[hybrid DFT (HSE06)] monoclinic HfO2, F–Al complex (F_i–Al_Hf) (remark: Al_Hf–F_i(0) can rearrange into a lower defect; Al_Hf–F_i can rearrange into a lower defect; the host may rearrange around F_i(0); F_i can rearrange into a lower defect): complex binding energy for Al_Hf^{0} + F_i^{0} → (Al_Hf–F_i)^{0} (energy cost of separating the pair) = 2.14 eV
[hybrid DFT (HSE06)] corundum (Al2O3), Zn–Mg complex (ZnAl–MgAl): complex binding energy for Mg_Al^{0} + Zn_Al^{1+} → (Mg_Al–Zn_Al)^{1+} (energy cost of separating the pair) = 0.25 eV, complex binding energy for Mg_Al^{0} + Zn_Al^{0} → (Mg_Al–Zn_Al)^{0} (energy cost of separating the pair) = 0.42 eV, complex binding energy for Mg_Al^{1-} + Zn_Al^{0} → (Mg_Al–Zn_Al)^{1-} (energy cost of separating the pair) = 0.17 eV, complex binding energy for Mg_Al^{1-} + Zn_Al^{1-} → (Mg_Al–Zn_Al)^{2-} (energy cost of separating the pair) = -0.46 eV